## Pt2SrSi (R-3m, no. 166)
r²SCAN results
total magnetic moment per atom: 0.00 μ_B/atom

## ZnGeTeO6 (P312)
r²SCAN results
total magnetic moment per atom: 0.00 μ_B/atom

## CaSr2H6 (P-3m1, no. 164)
HSE06+D3 results
total magnetic moment per atom: 0.00 μ_B/atom

## Na4B5C5 (Ima2, no. 46)
r²SCAN results
total magnetic moment per atom: 0.00 μ_B/atom

## CdAg2SiS4 (I-42m, no. 121)
r²SCAN results
total magnetic moment per atom: 0.00 μ_B/atom

## Sb2O3 (Iba2, no. 45)
LDA results
total magnetic moment per atom: 0.00 μ_B/atom

## Cd2B9N9 (P2/m)
r²SCAN results
total magnetic moment per atom: 0.00 μ_B/atom

## ZnGeAs2 (Pbam)
r2SCAN+rVV10 results
total magnetic moment per atom: 0.00 μ_B/atom

## Mn3Si (I4/mmm, no. 139)
r²SCAN results
total magnetic moment per atom: 0.27 μ_B/atom

## Ga2Ni4Hf4SbAs (I-42m, no. 121)
r²SCAN results
total magnetic moment per atom: 0.00 μ_B/atom

## Ag2ZnGeS4 (I-42m)
r²SCAN results
total magnetic moment per atom: 0.00 μ_B/atom

## Ti3ZnBi2Sr2O12 (R3, no. 146)
r²SCAN results
total magnetic moment per atom: 0.00 μ_B/atom

## VCs4Se4 (P-42_1c, no. 114)
r²SCAN results
remark: the magnetic order is undecided
total magnetic moment per atom: 0.11 μ_B/atom

## Sn3Ti8Sr4BaO24 (Pmmm, no. 47)
r²SCAN results
total magnetic moment per atom: 0.00 μ_B/atom

## HfTiO4 (I41/a)
r²SCAN results
total magnetic moment per atom: 0.00 μ_B/atom

## RuAl6Ge2 (P-62m)
r²SCAN results
total magnetic moment per atom: 0.00 μ_B/atom

## Mn9As3Te4 (I-4m2, no. 119)
r²SCAN results
remark: the magnetic order is undecided
total magnetic moment per atom: 0.31 μ_B/atom

## Sr2NaSbS4 (Cm, no. 8)
r2SCAN+rVV10 results
total magnetic moment per atom: 0.00 μ_B/atom

## Nd2MgTiO6 (P21/c)
r2SCAN+rVV10 results
remark: 4f moments left out
total magnetic moment per atom: 0.00 μ_B/atom

## Bi2Pr (P2_1/c, no. 14)
r2SCAN+rVV10 results
remark: 4f moments left out
total magnetic moment per atom: 0.00 μ_B/atom

## NiS (P2_13, no. 198)
r²SCAN results
remark: the magnetic order is undecided
total magnetic moment per atom: 0.26 μ_B/atom

## KOCN (R3m, no. 160)
r²SCAN results
total magnetic moment per atom: 0.00 μ_B/atom

## Au4Ga3RhO8 (P63/mmc)
r²SCAN results
total magnetic moment per atom: 0.00 μ_B/atom

## SnIrMg2 (P6_3/mmc, no. 194)
r²SCAN results
total magnetic moment per atom: 0.00 μ_B/atom

## CdIn2S4 (Fd-3m)
r²SCAN results
total magnetic moment per atom: 0.00 μ_B/atom

## GaS (R-3m)
r2SCANh results
total magnetic moment per atom: 0.00 μ_B/atom

## LiZnGaAs2 (P-4m2)
r²SCAN results
total magnetic moment per atom: 0.00 μ_B/atom

## Zr2S3 (R-3m)
r2SCAN+rVV10 results
total magnetic moment per atom: 0.00 μ_B/atom

## ZrY2S5 (Pnma, no. 62)
r2SCAN+rVV10 results
total magnetic moment per atom: 0.00 μ_B/atom

## Ga2MgGeN4 (I-42m, no. 121)
r2SCAN+rVV10 results
total magnetic moment per atom: 0.00 μ_B/atom

## Lu3ZrN4 (P63/mmc)
r²SCAN results
remark: the magnetic order is undecided
total magnetic moment per atom: 0.00 μ_B/atom

## ZrTiO4 (P21212)
HSE results
total magnetic moment per atom: 0.00 μ_B/atom